DFT results

[r2SCAN+rVV10] TiSn₂Se₆ (No. 12), (001) biaxial strain, ε_∥ = -3%, ε_⊥ = 0: avg. NN distance r_NN = 2.611 Å, shortest center-to-vertex distance in the Sn coordination polyhedron = 2.652 Å, longest Sn bond length in the first coordination shell = 2.743 Å
[DFT (r2SCAN)] Al₅N₂As₃ (No. 160), using the Al₅N₂P₃ cell parameters: avg. NN distance r_NN = 2.081 Å, average As-site bond length (4 nearest neighbors) = 2.310 Å
[r2SCAN+rVV10] tetradymite (Bi₂Te₂S) (No. 166), +2.25% shear, axes [1-100] and [0001]: avg. NN distance r_NN = 3.013 Å, shortest center-to-vertex distance in the Bi coordination polyhedron = 3.002 Å, longest Bi bond length in the first coordination shell = 3.035 Å
[DFT (PBEsol)] Ca2Zn2GeSn (P-6m2), on the lattice of Sr2Zn2GeSn: avg. NN distance r_NN = 2.830 Å, average Ca-site bond length (12 nearest neighbors) = 3.404 Å